Calculated properties

According to WC, W2CoNiSi2 (R-3m) has a magnetic moment of 0.23 μB/atom.